compound, space group, system, method, remark, result
"amorphous mixed oxide of indium, gallium and zinc in the atomic proportions 3:1:1", -, "In atom (bonded to 5 O; to 6 O without the defect; 2.19 Å from the defect) at an O vacancy (charge +2; the missing O was bonded to 3 In; nearest metals In at 2.1 Å, In at 2.2 Å, In at 2.3 Å, In at 3.2 Å and In at 3.3 Å)", r2SCAN meta-GGA, "such values missed their lab check, which had only other elements; a learned potential made the glass", ¹¹⁵In quadrupolar coupling constant C_Q -252 MHz; EFG asymmetry parameter η 0.70
polar orthorhombic (Pca21) Hf0.5Zr0.5O2 with Be on 3.12% of the cation sites and compensating vacancies on 1.56% of the O sites, -, "no applied stress, one SQS realization with cell contents Zr16Hf15BeO63", HSE06 on r2SCAN+rVV10 geometries, not checked against measurements, calculated Eg (counting any defect levels) 5.4 eV
an isolated pair of neutral Al and Nb atoms, -, "lowest electronic state found, relative to the separate atoms", scalar-relativistic PBE0, not checked against measurements, potential energy of interaction with the atoms 0.2 Å apart 9906.6 eV; potential energy of interaction with the atoms 0.25 Å apart 6089.9 eV; potential energy of interaction with the atoms 0.3 Å apart 3966.3 eV; potential energy of interaction with the atoms 0.35 Å apart 2727.2 eV; potential energy of interaction with the atoms 0.4 Å apart 1961.4 eV; potential energy of interaction with the atoms 0.45 Å apart 1444.3 eV
nickel monosilicide, Pmmn, "(101)-oriented top face, current direction [010], single-crystalline, specularity p = 0, a axis shorter than b", r2SCAN + a Boltzmann size-effect model, not checked against measurements; its bulk resistivity comes from a calculation that missed its lab check, electrical resistivity at T = 295 K for a square cross-section interconnect line with 5 nm width 42.1 μΩ·cm; electrical resistivity at T = 295 K for a square cross-section interconnect line with 10 nm width 26.3 μΩ·cm; electrical resistivity at T = 295 K for a square cross-section interconnect line with 20 nm width 18.2 μΩ·cm
wurtzite aluminium nitride, P6_3mc, "migration of the Ca interstitial, path: the lowest for long-range travel within one plane, charge +2", HSE06 hybrid DFT, not checked against measurements, "migration energy 0.76 eV; migration volume (positive if pressure raises the barrier) -1.0 Å3; rate of change of the diffusion barrier with equibiaxial tensile strain in the (001) plane 178 meV/%; lowest (signed) strain coefficient of the migration energy among orientations, under uniaxial tension along [100] 63 meV/%; max. dE_m/dε over orientations (uniaxial stress ∥ [100], tensile ε > 0) 63 meV/%"
"amorphous mixed oxide of indium, gallium and zinc in the atomic proportions 2:1:3", -, "O atom (bonded to 1 In, 1 Ga and 2 Zn; 3.80 Å from the defect) at interstitial H (charge -1; as a hydroxyl; nearest metals Zn at 2.4 Å, Zn at 2.5 Å, In at 2.6 Å, In at 2.6 Å and In at 2.7 Å)", r2SCAN meta-GGA, "such values missed their lab check; a learned potential made the glass; metals trap two of the electrons, and in HSE06 such forms are almost never as stable as charge +1; includes a lasting rearrangement of the glass; the sign means little, as η is near 1", nuclear quadrupole coupling constant C_Q of ¹⁷O 2.03 MHz; EFG asymmetry parameter η 0.95
CCHCHCHCC adsorbed on the Ir(111) surface precovered with 5.8 × 10^14 O atoms/cm², -, A = 1.03 nm², RPBE//rev-vdW-DF2, the same calculation in rev-vdW-DF2 missed its lab check on clean surfaces, "formation energy with CH4(g) and H2(g) as reference states 9.20 eV; E_ads − E_ads(clean surface), positive if weaker 1.19 eV"
otherwise H-passivated (110) surface of Ge, -, "band of the bend of GeH bonded to three Ge (4 modes per cell) at the reacting site after the step SiH2Cl2(g) → SiHCl2* + H* (at two bonded surface atoms (bare Ge and bare Ge)), simulation cell of 1.4 nm²", r2SCAN+rVV10, the product may have lower forms, intensity-weighted average harmonic wavenumber 569 cm^-1; harmonic frequency with H replaced by D 406 cm^-1
surface obtained by adsorbing 7.5 HBr per nm² on bare a-HfO2, -, cell area 1.20 nm², HSE06//r2SCAN+rVV10, "a rebuilt layer, which a real surface needn't reach; one patch of a glass that a learned potential made", "vacuum level offset between the modified and unmodified surfaces (modified minus unmodified), referenced to the bulk-like region of the slab 1.18 eV"
gas-phase dissociative electron attachment e⁻ + GaMe3(OMe2) → GaMe2(OMe2) + CH3⁻, -, -, PBE0-D3(BJ)//ωB97X-D3(BJ), not checked against measurements, thermodynamic energy threshold E_thr at 0 K 3.29 eV
zincblende Si0.5Ge0.5, F-43m, "N at the Si position (N_Si), an ordered alloy, charge 0, spin 1/2, about Td symmetry, nucleus: Si with 4 Ge at 2.39 to 2.44 Å, 2.44 Å from the atom with the most spin, mean of 12 alike", DD-PBE0 on HSE06 geometries, "rough, as it's sensitive to the k-mesh; the isotropic part lacks core polarization", ²⁹Si isotropic hyperfine coupling constant -5.72 MHz; anisotropic HF interaction constant b for ²⁹Si (defined by A∥ = a + 2b) -0.87 MHz
cubic boron monoarsenide, F-43m, "interstitial Cl (Cl_i), at the energy minimum of the migration path", HSE06 hybrid DFT, not checked against measurements, "relaxation volume of the defect with charge +1, electron chemical potential at the VBM 23.6 Å3; relaxation volume at charge +1, Fermi level at the bottom of the conduction band 22.5 Å3"
"aqueous conversion of [Cu(H2NSO3)(H2O)3] (roughly tetrahedral, singlet, ligand bound by 1 amide N) to [Cu(H2NSO3)(H2O)] (linear, singlet, ligand bound by 1 amide N)", -, "balanced by liquid water; ligand, in any protonation state: sulfamate", LC-ωPBE-D3(BJ)/SMD//B3LYP-D4 with no outer waters, not checked against measurements, standard-state Gibbs free energy change (25 °C) -11.4 kJ/mol
interstitial H near the interface of HfO2 on In-terminated InP(001), -, "1.5 Å into the InP from interface 2, the lower cation-terminated (001) face of InP against HfO2, bonded to 1 P at charge +1, bonded to 1 P at charge -1, Fermi level at the VBM of InP, against H2 molecules", r2SCAN meta-GGA, one site in one model; not checked against measurements, formation energy of the defect with charge q = +1 -0.77 eV; formation energy of the defect with charge q = -1 2.10 eV
moly disilicide, I4/mmm, "substrate-free layer, 1.13 nm thick, parallel to the (110) plane, 5 atomic layers thick, top surface covered by an ordered fluorine overlayer at 5.6 atoms nm⁻², T = 300 K, current ∥ [1-1-1]", r2SCAN meta-GGA, not checked against measurements, ballistic conductance per unit width at E − EF = -0.2 eV 7.11 G₀/nm; ballistic conductance per unit width at E − EF = -0.1 eV 5.03 G₀/nm; ballistic conductance per unit width at E − EF = +0.1 eV 3.70 G₀/nm; ballistic conductance per unit width at E − EF = +0.2 eV 4.57 G₀/nm
Co(CH2CHCH)(CO)3 adsorbed on Co(0001), -, -, RPBE//rev-vdW-DF2, the same calculation in rev-vdW-DF2 missed its lab check, "formation energy referenced to solid Co and gas-phase CH4, H2O and H2 9.62 eV"